Computed values

tetragonal Al4GaN5 (I-4) / evGW0@r2SCAN / calculated E_gap 4.85 eV
hexagonal PdLaCu (P-62m) / PBEsol / electronic DOS in a window of about ±0.2 eV centered on the Fermi energy 0.517 states/eV per atom
W2Mo2SeTe7 (Cm), +2% biaxial strain in the (100) plane / rev-vdW-DF2 / mean in-plane stress σ∥ (positive = tensile) 2.943 GPa
Sb2AsTe (C2/m), P2/m order with 50% unlike pairs / LDA / calculated E_gap 0.00 eV